First-principles data

r²SCAN+D3(BJ)-ATM run on K3ScNb2O8 (P-3m1, no. 164), lattice parameters set to K3LuNb2O8 values finished: lowest optical phonon at the zone centre (negative if imaginary) = 18.48 cm⁻¹, mean electronic relative permittivity = 3.189, long-wavelength refractive index (mean over directions) = 1.786, birefringence (extraordinary less ordinary index) = 0.009